Simulation summary

When Pb₃Sb₂O₈ in No. 12 ((001) in-plane biaxial strain of +1.5%) is calculated with LDA, the directionally averaged hole effective mass (harmonic mean) is 1.339 m_e.